Computed values

Zr₅CoSb₃ [P6₃/mcm, No. 193], point defect Ta_Zr (17-fold site), 1 out of 20 / HSE12s / density of electronic states g(E) within roughly 0.4 eV on either side of the Fermi level: 0.515 states/eV per atom
ordered TiSi₀.₅Ge₁.₅ [C222, No. 21] / TM / density of electronic states g(E) within roughly 0.4 eV on either side of the Fermi level: 0.385 states/eV per atom
TaSiGe [P3₁12, No. 151] / SCAN / density of electronic states g(E) within roughly 0.4 eV on either side of the Fermi level: 0.298 states/eV per atom / mixing enthalpy with respect to P6422 TaSi₂ and P6422 TaGe₂: 22.90 meV per atom
CaGeN [P4/nmm, No. 129], point defect V_Ge (q = 0), supercell of 24 atoms / DFT (PBEsol) / density of electronic states g(E) within roughly 0.4 eV on either side of the Fermi level: 0.206 states/eV per atom
Zr₅BN₄ [I4/m, No. 87], point defect Ta_Zr (next to 1 B and 5 N), 1 out of 15 / DFT-LDA / density of electronic states g(E) within roughly 0.4 eV on either side of the Fermi level: 0.301 states/eV per atom
Mo₃SnS₇Te [P3m1, No. 156] / r2SCAN meta-GGA / density of electronic states g(E) within roughly 0.4 eV on either side of the Fermi level: 0.081 states/eV per atom
WMoRuNi [Pmm2, No. 25], point defect Ti_Mo, 1 out of 8 / HSE06 hybrid DFT / density of electronic states g(E) within roughly 0.4 eV on either side of the Fermi level: 0.615 states/eV per atom
NiCu₂Sn₄ [R3̄m, No. 166] / BEEF-vdW / density of electronic states g(E) within roughly 0.4 eV on either side of the Fermi level: 0.406 states/eV per atom